We ran r²SCAN with a full core hole on an O atom (neighbours Zn at 2.05 Å (which has 5 O), In at 2.18 Å (5 O), In at 2.21 Å (6 O), In at 2.31 Å (6 O)) in amorphous InGaZnO4 with a low mass density of 4.75 g cm⁻³ (1 eV broadening applied, energies calibrated with the experimental ZnO peak, for defect-free quenched realization 1 after reorganising to a lower-energy structure) (remark: not checked against measurements; a learned potential made the glass) and found that its O K-edge absorption cross section at the 1st of 2 peaks is 1.41 Mb and its σ_abs at O K-edge peak 2 of 2 is 0.77 Mb.

We ran transition-state theory on rev-vdW-DF2//r²SCAN+rVV10 on the reaction O-H* + Ru(chd)(CO)3 → O-Ru(CO)3(chd·H)* (Ru(chd)(CO)3 = tricarbonyl(1,3-cyclohexadiene)ruthenium) on methylated amorphous SiO2 (a model of SiOCH), with 2.8 Si-CH3 and 1.4 OH per nm² (1.45 nm² cell, gas at 10 Pa) (remark: this method missed its lab check on sticking probabilities; one patch of a glass that a learned potential made; the product can fall back, so it assumes a further step that takes 1 s; the slab may have a lower form) and found that its log10(net TOF / s⁻¹) at 150 °C, without competing reactions is -13.4, its log10(net TOF / s⁻¹) at 250 °C, without competing reactions is -13.8, its log10(net TOF / s⁻¹) at 350 °C, without competing reactions is -14.1 and its log10(net TOF / s⁻¹) at 450 °C, without competing reactions is -14.3.

When Mg in place of Ga paired with O in place of N at the 180° domain wall on (21-30) in wurtzite GaN (an IDB* with a kink every 2½ cells, whose step moves those kinks, charge 0, defect at (0.333, 0.667, 0) and (-0.333, 0.333, 0) of the non-polar parent's cell, one defect per 87 Å² of wall) is calculated with r²SCAN+rVV10, the d_min(O) in the preferred domain is 1.97 Å and the q_Bader(O) in the preferred domain is -1.42 e.

When the (31-42) twin boundary of MoP in its WC-type structure is calculated with PBEsol (remark: not checked against measurements), the grain boundary energy is 1.932 J/m^2.

We ran r²SCAN+rVV10 on a C atom (bonded to 3 H and C; one of 2 alike) of intact adsorbed iPrOH on bare (100)-oriented silicon surface with asymmetric dimers in a primitive (2×2) pattern (surface coverage 0.85 nm⁻²) and found that its interatomic distance between bonded C and H atoms is 1.09 Å, its length of the C–C bond is 1.50 Å and its perpendicular height above the outermost heavy atom of the adsorbate-free substrate is 2.5 Å.

When an interstitial Fe atom (Fe_i) in gallium(III) nitride (charge +1, spin 3/2, about C3v symmetry, nucleus: N with 4 Ga at 1.94 to 2.09 Å and 1 Fe at 2.11 Å, 2.11 Å from the atom with the most spin, mean of 3 alike) is calculated with PBEsol on HSE06 geometries, the isotropic ¹⁴N hfcc is 4.35 MHz, the b(¹⁴N) in A∥ = a + 2b is 0.49 MHz, the e²Qq/h (¹⁴N) is 0.57 MHz and the Voronoi spin population of the atom is 0.052 electrons.

When ZrO2 (polar orthorhombic, No. 29) doped with Y and Ta on 6.25% and 6.25% of the cation sites respectively (Zr28Y2Ta2O64 SQS (one configuration), (001) film, in-plane strain +2% biaxial, single domain, long axis labelled 1, polarization axis labelled 3 with its sense taken from the fluorite parent) is calculated with r²SCAN (remark: not checked against measurements), the piezoelectric charge constant d33,f of a clamped film, perpendicular to the film plane is -8.21 pm/V.

When an unsupported ultrathin film of alpha-phase Ga2O3 (corundum, R-3c) consisting of 5 cation layers parallel to (11-20) (indices in the a, b, c = 5.0, 5.0, 13.4 Å setting, adsorbate-free) is calculated with r²SCAN on r²SCAN+rVV10 geometries (remark: not checked against measurements), the surface energy (mean of both faces) is 1.6 J/m^2, the energy relative to the bulk β (C2/m) phase is 420.2 meV per cation, the energy of the crystal that it was cut from relative to the bulk β (C2/m) phase is 28.6 meV per cation and the absolute electrostatic potential energy difference between the vacuum regions on either side of the slab is 0.01 eV.

When rhodium metal is calculated with PBEsol + Boltzmann transport with electron-phonon scattering (remark: the same calculation in r2SCAN missed its lab check on Hall coefficients for a constant mean free path), the low-field Hall coefficient R_0 at T = 295 K is 0.647 ×10⁻¹⁰ m³/C and the phonon-limited Hall mobility μ_H at 295 K is 16 cm²/Vs.

When slip by 1/2[1-10] on (111) in ZnSe (F-43m) (in the shuffle set, under 3% compressive strain along the plane's normal, counting the work against that constant stress) is calculated with LDA on r²SCAN geometries (remark: not checked against measurements), the unstable stacking-fault energy, also relaxed sideways is 692 mJ/m².

When the product complex of the gas-phase silylation Co(CH2CHCH2)(CO)3 + SiH2Cl2 → Co(SiHCl2)(CO)3 + CH3CHCH2 (singlet) is calculated with ωB97M-V//ωB97X-D3(BJ) (remark: not checked against measurements), the enthalpy at 298 K with respect to the infinitely separated reactants is -81.5 kJ/mol.

When SiHCl3 adsorbed on bare Co(0001) (coverage 1.19 per nm², reacted: split into SiCl2 (on Co), H (on Co) and Cl (on Co), 1 Si-H and 1 Si-Cl bonds opened) is calculated with rev-vdW-DF2 (remark: the same calculation in r2SCAN+rVV10 missed its lab check; other products may be lower), the reactive adsorption energy from the gas (negative if exothermic) is -2.38 eV.

When the aqueous reaction H3PO4 + Si(OH)3(OSiF3) → SiF3(OP(O)(OH)2) + Si(OH)4 (undissociated molecules at 1 mol/L in pure water, no explicit solvent) is calculated with PBE0-D3(BJ)/SMD//B3LYP-D4 (remark: checked against only a few measurements), the free-energy change ΔG from reactants to products at 25 °C is 23.8 kJ/mol.

When the gas-phase reaction Hf(NMe2) → Hf + NMe2 is calculated with ωB97M(2)//PBE0-D3(BJ) (remark: not checked against measurements; spin-orbit coupling is treated only roughly), the bond dissociation enthalpy at 298 K is 353.1 kJ/mol.

When the gas-phase reaction MgCp(NHMe) → MgCp + NHMe is calculated with a collision-limit estimate on r²SCAN-D4//PBE0-D3(BJ) (remark: not checked against measurements), the upper limit of log10 k∞ (k∞ in s⁻¹) at 200 °C is -13.4, the upper limit of log10 k∞ (k∞ in s⁻¹) at 300 °C is -8.0 and the upper limit of log10 k∞ (k∞ in s⁻¹) at 400 °C is -4.1.

When the gas-phase dissociative electron attachment e⁻ + BCl(OiPr) → BCl + OiPr⁻ is calculated with r²SCAN-D4//ωB97X-D3(BJ) (remark: not checked against measurements), the thermochemical threshold E_th(0 K) is 2.76 eV.

When gaseous TaCl4(NEt2)⁻ (doublet, anion of: tetrachloro(diethylamido)tantalum) is calculated with ωB97X-D3(BJ), the zero-point energy is 3.937 eV.

We ran binary-encounter-Bethe (BEB) theory on Hartree-Fock orbitals with an ωB97M-V threshold on gaseous GeF2Br (name: bromodifluorogermyl radical) (remark: not checked against measurements) and found that its maximum of the total ionization cross section σ_ion(E) for electron collisions is 7.92 Å² and its electron energy at which the ionization cross section peaks is 82 eV.

When the O atom (of those within 4 Å) whose 1s level changes most at interstitial H (charge -1) in amorphous mixed oxide of indium, gallium and zinc in the atomic proportions 1:3:2 is calculated with HSE06 ΔSCF on r²SCAN geometries (remark: not checked against measurements; a learned potential made the glass; some sites aren't minima in HSE06; some sites include a lasting rearrangement of the glass; most sites probably have a lower form), the 1σ width of the O 1s core-level shift (CLS) distribution for 20 sites is 0.41 eV.

We ran harmonic transition-state theory on RPBE//rev-vdW-DF2 on MoO2Br2(ads) → MoOBr2(ads) + O(ads) on Mo(110) at a Si precoverage of 10.7 nm⁻² (lateral cell area: 1.12 nm²) (remark: an adsorbed state may be short-lived; the barrier may be far too high, as the path may not begin at the reactant's lowest pose; only an estimate, as no saddle converged; may be too fast, as any rise to the separated fragments isn't counted) and found that its log10(k_f/s⁻¹) at 200 °C is 4.5, its log10(k_f/s⁻¹) at 300 °C is 5.8 and its log10(k_f/s⁻¹) at 400 °C is 6.8.

When CH3C(CH2)NH(ads) on Cu(111) is calculated with rev-vdW-DF2 (remark: this method missed its lab check), the ΔE_f (vs. CH4(g), NH3(g), H2(g)) is 2.89 eV.

When the isolated neutral Ca–V diatomic system (collision treated classically, repulsive wall only, lowest state found, as a function of relative translational energy) is calculated with scalar-relativistic LDA (remark: not checked against measurements), the momentum-transfer cross section at 100 eV is 3.17 Å², the momentum-transfer cross section at 300 eV is 1.86 Å², the momentum-transfer cross section at 1000 eV is 0.960 Å² and the momentum-transfer cross section at 3000 eV is 0.448 Å².

We ran r²SCAN with a full core hole on an O atom (neighbours Ga at 1.86 Å (which has 4 O), In at 2.12 Å (5 O), In at 2.37 Å (6 O); 2.2 Å from the defect) at an O vacancy (charge +2; the missing O was bonded to 2 In and 1 Ga; nearest metals Ga at 1.9 Å, In at 2.2 Å, In at 2.2 Å, In at 3.4 Å and In at 3.8 Å) in amorphous In-Ga-Zn oxide (In:Ga:Zn = 3:1:1) (remark: such values missed their lab check; a learned potential made the glass; includes a lasting rearrangement of the glass) and found that its O K-edge NEXAFS onset shift referenced to the same atom without the defect is 0.32 eV and its O K-edge XAS centroid shift vs. the same atom in the defect-free structure is 0.21 eV.

When gaseous GeH3F (name: fluorogermane) is calculated with PBE0-D3(BJ)//ωB97X-D3(BJ), the vertical ionization potential is 12.20 eV.